{"formula": "layer of atomic N on stepped Rh(211)", "case": "5.6 nitrogen atoms per square nanometer", "xc": "RPBE on rescaled rev-vdW-DF2 geometries", "remark": "the same calculation in rev-vdW-DF2 missed its lab check on pure metals; metastable, as a structure with two adatoms bonded lies lower", "per-N average adsorption energy relative to gaseous NH3 minus 3/2 gaseous H2, negative if exothermic [eV]": 0.86}